Simulation summary

[r2SCAN] Al at the Σ3(112)[11̄0] symmetric tilt GB in fcc Ir, sitting substitutionally on Ir positions, solute excess counted as 2.76 solute atoms per nm²: shortest Al-Ir distance = 2.60 Å, Bader charge of the Al solute = 2.30 e, expansion normal to the boundary, relative to the clean one = -0.03 Å